DFT results

According to r2SCAN+rVV10, a slab model of the monoclinic HfO2 (111) surface (P21/c, free-standing, 3 cation layers) (4 O removed per 49 Å² of each surface, with 2 F added in place of each) (remark: not checked against measurements) has an average nearest-neighbour bond length in cation plane 1 counted inwards from the surface (mean of upper and lower faces) of 2.081 Å and an average nearest-neighbour bond length in cation plane 2 counted inwards from the surface (mean of upper and lower faces) of 2.129 Å.
According to r2SCAN+rVV10, a polar o-phase (Pca21) Hf0.5Zr0.5O2 (111) film with 5 layers of metal ions and vacuum on both sides (polar axis c, Hf and Zr in alternate planes, with 1 × (O replaced by N on the positive face and H⁺ added on the negative face) per 45 Å² cell) (remark: not checked against measurements) has an average bond length in cation layer 1 from the positive polar surface of 2.128 Å, an average bond length in cation layer 2 from the positive polar surface of 2.140 Å, an average bond length in cation layer 3 from the positive polar surface of 2.140 Å, an average bond length in cation layer 4 from the positive polar surface of 2.139 Å and an average bond length in cation layer 5 from the positive polar surface of 2.119 Å.
At the r2SCAN+rVV10 level, a slab model of the monoclinic ZrO2 (011) surface (P21/c, free-standing, 6 cation layers) (uncovered surfaces) (remark: not checked against measurements) shows an average nearest-neighbour bond length in cation plane 1 counted inwards from the surface (mean of upper and lower faces) of 2.077 Å, an average nearest-neighbour bond length in cation plane 2 counted inwards from the surface (mean of upper and lower faces) of 2.139 Å and an average nearest-neighbour bond length in cation plane 3 counted inwards from the surface (mean of upper and lower faces) of 2.143 Å.